Calculated properties

PBEsol on HSE06 geometries run on wurtzite GaN (P63mc), boron-nitrogen pair (B_Ga–N_i), charge +2, spin 1/2, about Cs symmetry, nucleus: Ga with 4 N at 1.93 to 1.95 Å, 4.98 Å from the atom with the most spin (remark: the isotropic part lacks core polarization) finished: isotropic ⁶⁹Ga hyperfine coupling a = 9.42 MHz, axial ⁶⁹Ga hyperfine coupling b (A∥ = a + 2b) = 0.94 MHz